Ga2RhMg8 (C2/m)
functional: r²SCAN
remark: metallic, and in good metals electrons carry most of the heat
Pugh's ductility index (B/G): 1.74
longitudinal elastic wave velocity (v_l): 5.25 km/s
shear-wave speed c_s: 3.00 km/s
mean sound speed: 3.33 km/s
Debye temperature θ_D: 369 K
κ_L,min: 0.87 W m-1 K-1

InNi5Y12 (Immm)
functional: r²SCAN
remark: metallic, and in good metals electrons carry most of the heat
Pugh's ductility index (B/G): 2.19
longitudinal elastic wave velocity (v_l): 4.14 km/s
shear-wave speed c_s: 2.21 km/s
mean sound speed: 2.46 km/s
Debye temperature θ_D: 251 K
κ_L,min: 0.56 W m-1 K-1

Cu3Ba6N5 (P42mc)
functional: r²SCAN
Pugh's ductility index (B/G): 2.85
longitudinal elastic wave velocity (v_l): 3.75 km/s
shear-wave speed c_s: 1.83 km/s
mean sound speed: 2.06 km/s
Debye temperature θ_D: 217 K
κ_L,min: 0.52 W m-1 K-1

C2H8MnN10 (P21)
functional: r2SCAN+rVV10
Pugh's ductility index (B/G): 2.54
longitudinal elastic wave velocity (v_l): 4.38 km/s
shear-wave speed c_s: 2.23 km/s
mean sound speed: 2.49 km/s
Debye temperature θ_D: 346 K
κ_L,min: 1.1 W m-1 K-1